- clean Mo(110), C atom (bonded to 3 C, and to Mo of the surface) of intact adsorbed Pt(MeCp)Me3, adsorbate coverage of 0.89 per nm²: RPBE ΔSCF on r2SCAN+rVV10 geometries (remark: not checked against measurements; partly dissociated, with a bond stretched by over 18%) core-level C 1s binding-energy shift (relative to C bonded to 3 C and Pt in gaseous Pt(MeCp)Me3, after adding the adsorbate-free surface's work function) -1.33 eV
- fluorinated wurtzite ZnO(10-10) with 11.9 F per nm², C atom (in C2H6Ga; bonded to 3 H and Ga; one of 2 alike) of reacted GaMe3 (split into C2H6Ga (on F and O) and CH3 (on Zn)), adsorbate coverage of 0.75 per nm²: r2SCAN ΔSCF on r2SCAN+rVV10 geometries (remark: not checked against measurements; the surface is metastable, as it has a lower form; other products may be lower) ΔBE(C 1s) vs. C bonded to 3 H and Ga in GaMe3(g) 0.22 eV, ground-state (initial-state) contribution to the C 1s CLS relative to C bonded to 3 H and Ga in gas-phase GaMe3 1.26 eV, C 1s core-level shift, final-state (screening) term, referenced to C bound to 3 H and Ga in gaseous Ga(CH3)3 -1.04 eV
- SiO2 on (1-100)-oriented SiC (4H polytype), C atom (bonded to 1 C at 1.50 Å and 3 Si at 1.92 to 1.98 Å; bonded to the added C; 1.4 Å into the 4H-SiC from the interface) at C on Si's site (charge +1; spin moment 1 μB; 2.3 Å into the 4H-SiC from the interface) in a stack: HSE06 ΔSCF (remark: atoms' shifts narrowly missed their lab check; one small model of the interface; the mean of any spin-split line) C 1s BE shift (reference: mean peak position inside defect-free 4H-SiC) 1.63 eV
- (001)-oriented anatase TiO2 after surface hydroxylation (4.7 × 10¹⁴ terminal OH groups/cm²), C atom (bonded to H and 2 C; one of 4 alike) of intact adsorbed benzotriazole, adsorbate coverage of 0.78 per nm²: HSE06 ΔSCF on r2SCAN+rVV10 geometries (remark: not checked against measurements; the real surface's full reconstruction is left out) core-level C 1s binding-energy shift (relative to C bonded to H and 2 C in gaseous benzotriazole, a mean over 4 such atoms) -0.03 eV
- α-cristobalite SiO2(101) with 4.9 single silanols per nm², C atom (in C10H15Sr; bonded to 3 H and C; one of 5 alike) of reacted Sr(C5Me5)2 (split into C10H15Sr (on O) and C10H16 (with H from the slab, with no bond to the surface)), coverage 0.61 per nm²: HSE06 ΔSCF on r2SCAN+rVV10 geometries (remark: not checked against measurements; other products may be lower) core-level C 1s binding-energy shift (relative to C bonded to 3 H and C in gaseous Sr(C5Me5)2) -0.44 eV
- TiN(111) with a complete NH monolayer at the would-be N positions, C atom (in C7H13N2Ti; bonded to 3 H and N; one of 2 alike) of the adsorbed product of the step N-Ti(C5H5)(NMe2)2* + NH3 → N-Ti(C5H5)(NH2)(NMe2)* + HNMe2 (earlier: TiCp(NMe2)3 binds at N-H and loses NMe2 as HNMe2), adsorbate coverage of 1.08 per nm²: PBEsol ΔSCF on r2SCAN+rVV10 geometries (remark: not checked against measurements; an idealized termination; the product may have lower forms; the hole is probably overscreened in this small cell) core-level C 1s binding-energy shift (relative to C bonded to 3 H and N in gaseous TiCp(NMe2)3, after adding the adsorbate-free surface's work function) -1.81 eV
- hydroxylated hexagonal La2O3(0001) (10.0 OH/nm²), C atom (in C6H17HfN2O; bonded to 3 H and N; one of 2 alike) of the adsorbed product of the step O-Hf(NEtMe)3* + H2O → O-Hf(NEtMe)2(OH)* + HNEtMe (earlier: Hf(NEtMe)4 binds at O-H and loses NEtMe as HNEtMe), adsorbate coverage of 0.83 per nm²: PBEsol ΔSCF on r2SCAN+rVV10 geometries (remark: not checked against measurements; one of several forms of this termination; the surface is metastable, as it has a lower form; the product may have lower forms; a little less sure, as it converged slowly) C 1s CLS referenced to C bonded to 3 H and N in free Hf(NMeEt)4, average of 4 like atoms -1.55 eV
- (-111)-oriented monoclinic HfO2 after surface hydroxylation (2.3 × 10¹⁴ terminal and 2.3 × 10¹⁴ bridging OH groups/cm²), C atom (bonded to 3 F and C; one of 2 alike) of intact adsorbed hexafluoroacetylacetone (enol), adsorbate coverage of 0.76 per nm²: r2SCAN ΔSCF on r2SCAN+rVV10 geometries (remark: not checked against measurements; at best metastable, as a reacted form is lower; a bond of the surface opens) core-level shift of C 1s with respect to the C bonded to 3 F and C in gaseous hexafluoroacetylacetone, averaged over 2 such atoms -1.42 eV, initial-state part of the C 1s shift (relative to C bonded to 3 F and C in gaseous Hhfac, a mean over 2 such atoms) -0.20 eV, final-state (screening) part of the C 1s shift (relative to C bonded to 3 F and C in gaseous Hhfac, a mean over 2 such atoms) -1.22 eV
- (0001) surface of AlN with three fluorine atoms for every four outermost aluminum atoms, C atom (in CH3; bonded to 3 H, and to Al of the surface) of reacted GaMe3 (split into C2H6Ga (on Al and F) and CH3 (on Al)), adsorbate coverage of 1.00 per nm²: PBEsol ΔSCF on r2SCAN+rVV10 geometries (remark: not checked against measurements; the slab has an unscreened polarization field; other products may be lower) ΔBE(C 1s) vs. C bonded to 3 H and Ga in GaMe3(g) -1.05 eV
- (0001) face of beta-Si3N4 bearing 6.0 OH and 6.0 NH species per square nanometre, C atom (bonded to 3 H and C; C-C 1.54 Å) of intact adsorbed AlEt3, adsorbate coverage of 0.67 per nm²: r2SCAN ΔSCF on r2SCAN+rVV10 geometries (remark: not checked against measurements; the surface is metastable, as it has a lower form) ΔBE(C 1s) vs. C bonded to 3 H and C in AlEt3(g) -1.17 eV, C 1s initial-state shift with respect to C bound to 3 H and C in the gas-phase AlEt3 molecule -0.28 eV, core-hole screening (final-state) term of the C 1s shift relative to C bonded to 3 H and C in gaseous triethylaluminium -0.89 eV
- Si0.5Ge0.5(100)-(2×1), with one H on each dimer atom, C atom (in C6H18AlN3; bonded to 3 H and N; C-N 1.46 Å; one of 4 alike) of reacted Al(NMe2)3 (inserted into a surface Ge-Si bond), coverage 0.82 per nm²: r2SCAN ΔSCF on r2SCAN+rVV10 geometries (remark: not checked against measurements; one random arrangement of the alloy; other products may be lower) C 1s CLS (reference: C bonded to 3 H and N in gas-phase Al(N(CH3)2)3) -1.30 eV, initial-state part of the C 1s shift (relative to C bonded to 3 H and N in gaseous Al(NMe2)3) 0.21 eV, final-state (screening) part of the C 1s shift (relative to C bonded to 3 H and N in gaseous Al(NMe2)3) -1.51 eV
- 4H-SiC (space group P63mc), Cl on C's site next to Si on C's site, 4H polytype, charge +1, on the C site with 4 Si at 1.88 to 1.90 Å and the C site with 4 Si at 1.89 Å, atom: C with 4 Si at 1.82 to 1.91 Å, 3.1 Å from the defect: HSE06 ΔSCF on r2SCAN geometries (remark: such values missed their lab check) carbon 1s core-electron binding energy minus its value at the same site in the defect-free lattice 0.77 eV, C 1s core-level shift with respect to the site-averaged pristine bulk value 0.74 eV
- clean (111) surface of Cu2O, C atom (bonded to 3 H and Si; one of 3 alike) of intact adsorbed SiMe3(NMe2), adsorbate coverage of 0.81 per nm²: HSE06 ΔSCF on r2SCAN+rVV10 geometries (remark: not checked against measurements; another termination may be more stable; the surface is metastable, as it has a lower form) XPS chemical shift of C 1s with respect to C bonded to 3 H and one Si in gaseous (dimethylamino)trimethylsilane -0.15 eV
- hydroxyl-terminated α-Al2O3(0001) at a bridging OH coverage of 15.3 nm⁻², C atom (bonded to H, 2 C and La; one of 15 alike) of intact adsorbed LaCp3, adsorbate coverage of 0.73 per nm²: HSE06 ΔSCF on r2SCAN+rVV10 geometries (remark: not checked against measurements; less sure, as electrons probably drifted into a level that the hole pulls down) core-level C 1s binding-energy shift (relative to C bonded to H, 2 C and La in gaseous LaCp3) -1.44 eV
- clean Ti(0001), C atom (in C2H3O; bonded to 3 H and C) of reacted acetic acid (split into C2H3O (on Ti) and OH (on Ti)), adsorbate coverage of 0.84 per nm²: PBEsol ΔSCF on r2SCAN+rVV10 geometries (remark: not checked against measurements; other products may be lower) EB(C 1s) + Φ(adsorbate-free surface) − EB(C 1s, C bonded to 3 H and C in AcOH gas) -2.04 eV
- Si(100)-(2×1) with the dangling bond of every dimer atom saturated by one H, C atom (in C5H7CuO2; bonded to O and 2 C; one of 2 alike) of the adsorbed product of the step Si-H* + Cu(acac)2 → Si-Cu(acac)* + Hacac, adsorbate coverage of 0.85 per nm²: r2SCAN ΔSCF on r2SCAN+rVV10 geometries (remark: not checked against measurements; the product may have lower forms; less sure, as electrons probably drifted into a level that the hole pulls down) shift in C 1s core ionisation energy relative to carbon attached to 4 H in CH4 gas 0.30 eV, final-state relaxation contribution to the C 1s chemical shift from carbon bonded to 4 hydrogen atoms in the free CH4 molecule -2.88 eV
- Ir(111) with a quarter monolayer of O adsorbed at fcc hollows in a (2×2) pattern, C atom (in C3CoNO4; bonded to O and Co, and to Ir of the surface) of reacted Co(CO)3(NO) (split into C2CoNO3 (on Ir) and CO (on Ir and O)), adsorbate coverage of 0.98 per nm²: PBEsol ΔSCF on r2SCAN+rVV10 geometries (remark: not checked against measurements; other products may be lower) C 1s BE shift (adsorbate-free surface WF added, ref. C bound to O and Co in Co(CO)3(NO) gas) -2.38 eV
- clean (110) surface of GaAs, C atom (bonded to 3 H and Al; C-Al 1.95 Å) of intact adsorbed AlMe2Cl, adsorbate coverage of 0.74 per nm²: r2SCAN ΔSCF on r2SCAN+rVV10 geometries (remark: not checked against measurements) C 1s XPS chemical shift vs. gas-phase Al(CH3)2Cl (its C bonded to 3 H and Al) -1.71 eV, initial-state component of the C 1s core-level binding energy shift, referenced to C bonded to 3 H and Al in isolated gas-phase AlMe2Cl -0.26 eV, final-state effect on the carbon 1s binding-energy shift relative to carbon bonded to 3 H and Al in gas-phase dimethylaluminium chloride -1.45 eV
- HfZrO4 (HZO) (space group Pc), C(O)-La(Zr) associate, polar orthorhombic phase, Hf and Zr in alternate (001) planes, charge -1, on the O site with 2 Hf at 2.13 to 2.25 Å and 2 Zr at 2.13 to 2.26 Å, atom: C with 1 O at 1.57 Å, 2 Hf at 2.12 to 2.36 Å, 1 Zr at 2.13 Å and 1 La at 2.47 Å, part of the defect: HSE06 ΔSCF on r2SCAN geometries (remark: such values missed their lab check) C 1s XPS chemical shift vs. C on the O site (q = -2) 2.66 eV
- clean W(110), C atom (in CH3; bonded to 3 H, and to 3 W of the surface; one of 3 alike) of the adsorbed product of the step AlMe* → Al* + Me* (earlier: AlMe3 monomer dissociates at its bond to Me, then the fragment gives Me to the face), adsorbate coverage of 0.88 per nm²: PBEsol ΔSCF on r2SCAN+rVV10 geometries (remark: not checked against measurements; the product may have lower forms) C 1s CLS (reference: C bonded to 3 H and Al in TMAl gas, WF of the adsorbate-free surface added) -0.09 eV
- clean Ge(100)-p(2×2) surface with asymmetric dimers, C atom (bonded to 3 F and C) of intact adsorbed CF3COOH, adsorbate coverage of 0.78 per nm²: PBEsol ΔSCF on r2SCAN+rVV10 geometries (remark: not checked against measurements; less sure, as electrons probably drifted into a level that the hole pulls down) C 1s binding energy shift relative to C bonded to 3 F and C in gas-phase CF3COOH -2.91 eV
- bare bixbyite In2O3(111), C atom (bonded to 3 H and N; C-N 1.44 Å) of intact adsorbed HfCp(NMe2)3, coverage 0.56 per nm²: HSE06 ΔSCF on r2SCAN+rVV10 geometries (remark: not checked against measurements; at best metastable, as a reacted form is lower) C 1s core-level shift relative to C bonded to 3 H and one N in gas-phase CpHf(NMe2)3 -0.34 eV
- (111)-oriented CoSi2 with a bare surface ending in the atomic planes Si, Co, Si, C atom (bonded to 3 H and O; one of 4 alike) of intact adsorbed Ti(OMe)4, adsorbate coverage of 0.91 per nm²: PBEsol ΔSCF on r2SCAN+rVV10 geometries (remark: not checked against measurements) core-level C 1s binding-energy shift (relative to C bonded to 3 H and O in gaseous Ti(OMe)4, after adding the adsorbate-free surface's work function) -0.21 eV
- bare monoclinic-phase ZrO2 (-111) substrate, C atom (bonded to H, 2 C and Zr; one of 5 alike) of intact adsorbed ZrCp(NMe2)3, adsorbate coverage of 0.75 per nm²: PBEsol ΔSCF on r2SCAN+rVV10 geometries (remark: not checked against measurements) core-level shift of C 1s relative to C bonded to H, 2 C and Zr in gaseous ZrCp(NMe2)3 0.26 eV
- gaseous pyrrole, C atom (bonded to H and 2 C; one of 2 alike), free molecule: CCSD(T) with a fixed core hole on r2SCAN+rVV10 geometries shift in C 1s core ionisation energy relative to carbon attached to 4 H in CH4 gas -0.99 eV
- Ru(0001)-p(2×2)-O (θ = 1/4, hcp sites), C atom (bonded to 2 H, O and C; one of 3 alike) of intact adsorbed (3-aminopropyl)triethoxysilane, adsorbate coverage of 0.57 per nm²: r2SCAN ΔSCF on r2SCAN+rVV10 geometries (remark: not checked against measurements; the hole is probably overscreened in this small cell) core-level C 1s binding-energy shift (relative to C bonded to 2 H, O and C in gaseous APTES, after adding the adsorbate-free surface's work function) 0.57 eV, final-state (screening) part of the C 1s shift (relative to C bonded to 2 H, O and C in gaseous APTES, after adding the adsorbate-free surface's work function) -1.19 eV
- clean (110) surface of RuAl, C atom (in C12H13Ru; bonded to H, 2 C and Ru; one of 5 alike) of reacted (benzene)(1,3-cyclohexadiene)ruthenium (split into C12H13Ru (on Al and Ru) and H (on Ru)), adsorbate coverage of 1.00 per nm²: RPBE ΔSCF on r2SCAN+rVV10 geometries (remark: not checked against measurements; other products may be lower) core-level C 1s binding-energy shift (relative to C bonded to H, 2 C and Ru in gaseous Ru(C6H6)(chd), a weighted mean over 8 such atoms, after adding the adsorbate-free surface's work function) -0.99 eV
- OH-terminated amorphous InGaZnO4 (6.9 OH nm⁻²), C atom (bonded to N and 3 C; C-N 1.52 Å, C-C 1.53 Å) of intact adsorbed SiH2(NHtBu)2, adsorbate coverage of 0.43 per nm²: HSE06 ΔSCF on r2SCAN+rVV10 geometries (remark: not checked against measurements; one small patch, and a learned potential made the glass; the surface is metastable, as it has a lower form; a bond of the surface opens) core-level C 1s binding-energy shift (relative to C bonded to N and 3 C in gaseous SiH2(NHtBu)2) -0.39 eV
- clean Ni(111), C atom (in CO; bonded to O, and to 3 Ni of the surface) of the adsorbed product of the step CoCp(CO)2 → Co(C5H5)(CO)* + CO*, adsorbate coverage of 1.20 per nm²: RPBE ΔSCF on r2SCAN+rVV10 geometries (remark: not checked against measurements; the product may have lower forms) vacuum-referenced C 1s binding-energy shift ΔEb (adsorbate-free work function φ added) from C attached to O and Co in gaseous (η⁵-C₅H₅)Co(CO)₂ -2.41 eV
- adsorbate-free β-Ga2O3(010), C atom (in C4H12N2Si; bonded to 3 H and N; C-N 1.50 Å) of reacted SiH(NMe2)3 (split into C4H12N2Si (on Ga and O), H (on Ga) and C2H6N (on Ga)), adsorbate coverage of 0.73 per nm²: r2SCAN ΔSCF on r2SCAN+rVV10 geometries (remark: not checked against measurements; the surface is metastable, as it has a lower form; other products may be lower) C 1s core-electron binding energy shift (ΔCEBE) from C attached to 3 H and one N in gaseous (Me2N)3SiH 0.70 eV, initial-state C 1s binding-energy shift vs. C bound to 3 H and N in gas-phase tris(dimethylamino)silane (TDMAS) 1.86 eV, ΔEFS, final-state part of the C 1s CLS referenced to C bound to 3 H and N in gaseous HSi(NMe2)3 -1.16 eV
- clean Cu(100), C atom (bonded to H and 2 C, and to Cu of the surface) of intact adsorbed acetylacetone (enol), adsorbate coverage of 0.99 per nm²: PBEsol ΔSCF on r2SCAN+rVV10 geometries (remark: not checked against measurements) core-level C 1s binding-energy shift (relative to C bonded to H and 2 C in gaseous Hacac, after adding the adsorbate-free surface's work function) -1.32 eV
- bare GaN(10-10), C atom (bonded to O and Co) of intact adsorbed CoCp(CO)2, coverage 1.01 per nm²: PBEsol ΔSCF on r2SCAN+rVV10 geometries (remark: not checked against measurements; less sure, as electrons probably drifted into a level that the hole pulls down) core-level C 1s binding-energy shift (relative to C bonded to O and Co in gaseous CoCp(CO)2) -0.97 eV